## amorphous In-Ga-Zn-O (In:Ga:Zn = 1:2:1), O atom (bonded to 2 In and 2 Zn at 2.05 to 2.19 Å), melt-quench model no. 4, without defects
r²SCAN with semicore states results
remark: such values missed their lab check; a learned potential made the glass; the sign means little, as η is near 1
¹⁷O C_Q: -1.97 MHz